DFT results

* Cu$_4$Sb$_3$SnSr$_2$ in #115: r²SCAN field gradient Vzz (Sr) 1.97 ×10²¹ V/m², field gradient's asymmetry (Sr) 0.41, quadrupole coupling size (Sr) 14.5 MHz, highest NQR line (Sr) 2.38 MHz, field gradient Vzz (Sn) -24.4 ×10²¹ V/m², field gradient's asymmetry (Sn) 0.00
* Rb2K3NpS6 in C2/m: r²SCAN+rVV10 volume 30 Å³/atom
* Ta5Nb4Rh2 in C2/m: r²SCAN (remark: metallic, and in good metals electrons carry most of the heat) bulk over shear modulus 3.01, longitudinal sound speed 4.84 km/s, transverse sound speed 2.32 km/s, mean sound speed 2.61 km/s, Debye temperature 301 K, minimum lattice thermal conductivity 0.79 W/(m K)
* AlPd$_{12}$Ti$_3$ in #123: r²SCAN field gradient Vzz (Al) 0.07 ×10²¹ V/m², field gradient's asymmetry (Al) 0.00, quadrupole coupling size (Al) 0.258 MHz, highest NQR line (Al) 0.077 MHz